First-principles data

Task: estimate the r2SCAN + spin-orbit coupling result for LuPt (space group Pnma) (r2SCAN structure, axes b < c < a).
Answer: ρ₀λ product along a (constant mean free path approximation) 16.4 ×10⁻¹⁶ Ω m², (ρ₀λ)_b, constant mean free path 13.0 ×10⁻¹⁶ Ω m², resistivity–mean free path product for transport along c, constant-λ approximation 25.6 ×10⁻¹⁶ Ω m² and ρλ product (constant mean free path, from the direction-averaged conductivity) 16.9 ×10⁻¹⁶ Ω m²

Q: What does r2SCAN give for a free-standing 0.5 nm thick (111) film of TiSi2 (space group Fddd) (with a the shortest axis and c the longest, 8 atomic layers, both faces Si-terminated and cut 0.28 Å above the next Si layer, 300 K, current along [1-10], by projection on atomic spheres) (remark: partly reconstructed from the ideal cut)?
A: The fraction of the ballistic conductance carried by layer 1 from the top (Si) is 5.4 %, the fraction of the ballistic conductance carried by layer 2 from the top (Si) is 5.0 %, the fraction of the ballistic conductance carried by layer 3 from the top (Si) is 3.0 % and the fraction of the ballistic conductance carried by layer 4 from the top (Ti) is 36.6 %.

Q: What does transition-state theory on optB88-vdW//r2SCAN+rVV10 give for the reaction O-H* + HfCp(NMe2)3 → O-Hf(C5H5)(NMe2)2* + HNMe2 (HfCp(NMe2)3 = (cyclopentadienyl)tris(dimethylamido)hafnium) at a full inhibitor layer of butylamine (bound by BuNH2 + OH* → C4H10N* + H2O; 4.2 per nm²), less one molecule per cell, on amorphous HfO2 with 6.7 OH per nm² (1.19 nm² cell, gas at 10 Pa) (remark: not checked against measurements; a surface atom is drawn up, over an unknown barrier; from a constrained structure, not a true saddle; one patch of a glass that a learned potential made; the separated products may be too high; the top may be a constrained point on the way into the layer; with estimated vibrations)?
A: The log10 of the net turnover frequency in s⁻¹ at 150 °C, neglecting competing reactions is -10.6, the log10 of the net turnover frequency in s⁻¹ at 250 °C, neglecting competing reactions is -10.0 and the log10 of the net turnover frequency in s⁻¹ at 350 °C, neglecting competing reactions is -9.5.

Q: What does PBEsol give for Cl segregant at the N-terminated Rh(111)/WC-type TaN(0001) coincidence interface (1 solute per 1.00 nm², 16:13 surface unit cell match, twist angle 13.9°, TaN strain 1.5% and 1.5%) (remark: the same calculation in r2SCAN missed its lab check; an idealized interface, with no sites tried inside the TaN; the fracture surfaces are metastable)?
A: The change in Griffith work of interfacial separation per solute atom (Rice-Wang, negative if embrittling), solute on the TaN fracture surface is -4.54 eV.

Q: What does PBEsol give for wurtzite GaN containing 16.7 at.% yttrium relative to total cations (Ga₄₀Y₈N₄₈ SQS (one configuration), (0001) film strained biaxially by -3%, homogeneous +P to -P or reverse switching through the layered hexagonal structure)?
A: The ½ΔP on switching, c-axis component is 134.8 μC/cm².

Task: estimate the BEEF-vdW on rev-vdW-DF2 geometries result for an ordered monolayer of the aminosilane C6H17NSi (O-H* + R-SiMe2(NMe2) → O-SiMe2R* + HNMe2, R = ethyl) on hydroxylated (0001) surface of α-Al₂O₃ with a bridging OH coverage of 15.3 per nm² (packing density 2.56 molecules/nm², 2 per supercell) (remark: not checked against measurements).
Answer: average reaction energy per adsorbate (uncoated surface and gas as reference, negative = favourable) -0.29 eV

Task: estimate the HSE06 on r2SCAN geometries result for an O atom (bonded to 1 In and 2 Ga; to 3 Ga without the defect; 1.90 Å from the defect) at an O vacancy (charge +2; the missing O was bonded to 2 In and 1 Ga; nearest metals In at 2.1 Å, In at 2.4 Å, Ga at 2.6 Å, Ga at 3.6 Å and In at 3.7 Å) in amorphous In-Ga oxide (In:Ga = 1:1) (remark: such values missed their lab check; a learned potential made the glass; includes a lasting rearrangement of the glass).
Answer: C_Q(¹⁷O) 6.19 MHz

Q: What does detailed balance with unit sticking on rev-vdW-DF2 give for SiH₃CH₃ on CsCl-type RuSi(110) terminated by both Ru and Si (remark: this method missed its lab check on binding energies)?
A: The log₁₀ of the desorption rate coefficient in s⁻¹ at 200 °C is -0.8, the log₁₀ of the desorption rate coefficient in s⁻¹ at 300 °C is 2.2 and the log₁₀ of the desorption rate coefficient in s⁻¹ at 400 °C is 4.2.